Calculated properties

crystal, space group, method, remark, density [g/cm³], experimental value
Ba2Pd4AgBi3, P-4m2, r2SCAN+rVV10, -, 9.53, -
zinc telluride (ZnTe), "P4_2/mnm, no. 136", r2SCAN+rVV10, -, 5.42, "ZnTe (zincblende, F-43m): density = 5.636 g/cm³"
lanthanum rhodium gallium germanide La2Rh3GaGe4, "P-4m2, no. 115", DFT (r2SCAN), -, 8.27, -
Zr4ZnC2Sb, "P-6m2, no. 187", DFT (r2SCAN), -, 6.83, -
intermetallic WCr4Pt, "F-43m, no. 216", DFT (r2SCAN), -, 12.8, -
bismuth indium tin selenide BiInSn2Se5, "Cmc2_1, no. 36", r2SCAN+rVV10, -, 6.32, -
intermetallic Mg4In5Bi, "Pmmm, no. 47", DFT (r2SCAN), elastically unstable, 6.01, -
Ba2BiSbS5, "Cmc2_1, no. 36", r2SCAN+rVV10, -, 5.07, -
Ag3O2(SeO4), "Cmc2_1, no. 36", DFT (r2SCAN), elastically unstable, 5.87, -
intermetallic BaSr11, "P4/mmm, no. 123", DFT (r2SCAN), -, 2.62, -
MgCl2·6H2O, "C2/m, no. 12", r2SCAN+rVV10, -, 1.67, density = 1.56 g/cm³ (bischofite)
Pd5PtZn6, Immm, DFT (r2SCAN), elastically unstable, 11.1, -